DFT results

Task: estimate the r2SCAN result for Zr2MnIn (space group Pmma).
Answer: Zr–Mn nearest-neighbor distance 2.76 Å and Zr–In nearest-neighbor distance 3.05 Å

Task: estimate the r2SCAN result for Sr₂MgNiSn₆ (space group P3̄m1, No. 164).
Answer: Ni–Sn nearest-neighbor distance 2.61 Å, Mg–Sn nearest-neighbor distance 2.99 Å and Sr–Sn nearest-neighbor distance 3.57 Å

Q: What does r2SCAN+rVV10 give for BaLaAgS3 (space group C2/m)?
A: The Ag–S nearest-neighbor distance is 2.61 Å, the La–S nearest-neighbor distance is 2.86 Å and the Ba–S nearest-neighbor distance is 3.12 Å.

Q: What does r2SCAN+U give for RbNa₂MoF₆ (space group Pnnm, No. 58)?
A: The Mo–F nearest-neighbor distance is 2.04 Å, the Na–F nearest-neighbor distance is 2.26 Å and the Rb–F nearest-neighbor distance is 2.56 Å.

Task: estimate the r2SCAN result for Pd₂AuBi (space group P4/mmm, No. 123).
Answer: Pd–Au nearest-neighbor distance 2.88 Å and Pd–Bi nearest-neighbor distance 2.88 Å

Q: What does r2SCAN give for ZrPdCuGa (space group F4̄3m, No. 216)?
A: The Pd–Ga nearest-neighbor distance is 2.73 Å, the Zr–Cu nearest-neighbor distance is 2.73 Å and the Zr–Pd nearest-neighbor distance is 2.73 Å.

Task: estimate the r2SCAN result for Na₂TiV₂Se₆ (space group P1̄, No. 2).
Answer: V–Se nearest-neighbor distance 2.47 Å, Ti–Se nearest-neighbor distance 2.54 Å and Na–Se nearest-neighbor distance 2.93 Å

Q: What does r2SCAN give for Sc₂MgPd₄Sn (space group R3̄m, No. 166)?
A: The Mg–Pd nearest-neighbor distance is 2.77 Å, the Sc–Pd nearest-neighbor distance is 2.78 Å and the Pd–Sn nearest-neighbor distance is 2.83 Å.

Task: estimate the r2SCAN result for Mg₃Ag₄In (space group R3̄m, No. 166).
Answer: Mg–Ag nearest-neighbor distance 2.84 Å and Ag–In nearest-neighbor distance 2.89 Å

Task: estimate the r2SCAN result for CaIrGaSn (space group C2/m, No. 12).
Answer: Ir–Ga nearest-neighbor distance 2.55 Å, Ir–Sn nearest-neighbor distance 2.73 Å and Ca–Ir nearest-neighbor distance 2.99 Å

Task: estimate the r2SCAN result for MgPt₂ (space group C2/m, No. 12).
Answer: Mg–Pt nearest-neighbor distance 2.74 Å and Pt–Pt nearest-neighbor distance 2.75 Å

Q: What does r2SCAN+rVV10 give for KPdNpSe₃ (space group Cmcm, No. 63)?
A: The Pd–Se nearest-neighbor distance is 2.52 Å, the Np–Se nearest-neighbor distance is 2.82 Å and the K–Se nearest-neighbor distance is 3.30 Å.

Task: estimate the r2SCAN result for TiVCr (space group I4mm, No. 107).
Answer: V–Cr nearest-neighbor distance 2.52 Å and Ti–Cr nearest-neighbor distance 2.70 Å

Q: What does r2SCAN+rVV10 give for Ba8NiRh2 (space group C2/m)?
A: The Ba–Rh nearest-neighbor distance is 2.74 Å and the Ba–Ni nearest-neighbor distance is 2.96 Å.

Task: estimate the r2SCAN result for LaIr₅ (space group P6/mmm, No. 191).
Answer: Ir–Ir nearest-neighbor distance 2.65 Å and La–Ir nearest-neighbor distance 3.09 Å

Q: What does r2SCAN give for Pd₅Ag₂Bi₂ (space group C2/m, No. 12)?
A: The Pd–Bi nearest-neighbor distance is 2.76 Å and the Pd–Ag nearest-neighbor distance is 2.77 Å.

Task: estimate the r2SCAN result for IrPd₃As₈ (space group R3̄, No. 148).
Answer: As–As nearest-neighbor distance 2.41 Å, Ir–As nearest-neighbor distance 2.47 Å and Pd–As nearest-neighbor distance 2.50 Å

Q: What does r2SCAN give for CaAu₄Zn₂Sn (space group R3̄m, No. 166)?
A: The Au–Zn nearest-neighbor distance is 2.57 Å, the Au–Sn nearest-neighbor distance is 2.93 Å and the Ca–Au nearest-neighbor distance is 3.12 Å.

Q: What does r2SCAN+rVV10 give for Tl₄PuS₄ (space group C2/m, No. 12)?
A: The Pu–S nearest-neighbor distance is 2.67 Å and the Tl–S nearest-neighbor distance is 2.87 Å.

Q: What does r2SCAN give for YPt₃As (space group I4mm, No. 107)?
A: The Pt–As nearest-neighbor distance is 2.33 Å and the Y–Pt nearest-neighbor distance is 2.98 Å.

Q: What does r2SCAN give for YZn₁₁Al (space group C2/m, No. 12)?
A: The Zn–Zn nearest-neighbor distance is 2.53 Å, the Zn–Al nearest-neighbor distance is 2.58 Å and the Y–Zn nearest-neighbor distance is 3.10 Å.

Q: What does r2SCAN give for Ta8Nb2Au (space group C2/m)?
A: The Ta–Ta nearest-neighbor distance is 2.82 Å, the Ta–Nb nearest-neighbor distance is 2.84 Å and the Ta–Au nearest-neighbor distance is 2.89 Å.

Task: estimate the r2SCAN+rVV10 result for FrHBrCl (space group Pm, No. 6).
Answer: H–Cl nearest-neighbor distance 1.42 Å, H–Br nearest-neighbor distance 1.90 Å and Fr–Cl nearest-neighbor distance 3.66 Å

Task: estimate the r2SCAN result for RuIrTe₄ (space group P2/m, No. 10).
Answer: Ru–Te nearest-neighbor distance 2.64 Å and Ir–Te nearest-neighbor distance 2.67 Å

Q: What does r2SCAN give for LaNiC (space group P1̄, No. 2)?
A: The C–C nearest-neighbor distance is 1.31 Å, the Ni–C nearest-neighbor distance is 1.83 Å and the La–Ni nearest-neighbor distance is 2.68 Å.

Q: What does r2SCAN give for NaNpS₂ (space group I4₁/amd, No. 141)?
A: The Np–S nearest-neighbor distance is 2.81 Å and the Na–S nearest-neighbor distance is 2.84 Å.

Task: estimate the r2SCAN+rVV10 result for Ni₂PtBi₆ (space group P3̄1m, No. 162).
Answer: Ni–Bi nearest-neighbor distance 2.62 Å and Pt–Bi nearest-neighbor distance 2.78 Å

Q: What does r2SCAN give for ScW₃B₄ (space group Pmm2, No. 25)?
A: The B–B nearest-neighbor distance is 1.82 Å, the W–B nearest-neighbor distance is 2.33 Å and the Sc–B nearest-neighbor distance is 2.41 Å.

Task: estimate the r2SCAN+rVV10 result for Y4Sb3Se (space group Cmmm).
Answer: Y–Se nearest-neighbor distance 3.01 Å and Y–Sb nearest-neighbor distance 3.04 Å

Q: What does r2SCAN give for SrRu₂Al₂B (space group P4/mmm, No. 123)?
A: The Ru–B nearest-neighbor distance is 2.11 Å, the Ru–Al nearest-neighbor distance is 2.54 Å and the Sr–B nearest-neighbor distance is 2.87 Å.

Q: What does r2SCAN give for ScHf₂Zn₉ (space group R3̄m, No. 166)?
A: The Zn–Zn nearest-neighbor distance is 2.53 Å, the Hf–Zn nearest-neighbor distance is 2.97 Å and the Sc–Zn nearest-neighbor distance is 2.98 Å.

Task: estimate the r2SCAN+U result for bismuth nickel oxide (space group R3, No. 146).
Answer: Ni–O nearest-neighbor distance 1.94 Å and Bi–O nearest-neighbor distance 2.33 Å